First-principles data

According to r2SCAN+U, CeCr(PO4)2 [P-3] has a VB1–VB2 splitting in the spin channel of the VBM of 1.86 eV and an energy separation between the spin-up and spin-down valence-band maxima of 1.05 eV. According to DFT (r2SCAN), the La-Ni-Pd-Ga compound La₂NiPd₃Ga₄ [P4̄m2, #115] has an interband ε2 at 0.5 eV of 91, an interband ε2 at 0.75 eV of 56, an interband ε2 at 1 eV of 37, an interband ε2 at 1.25 eV of 26, an interband ε2 at 1.5 eV of 18 and an interband ε2 at 2 eV of 13.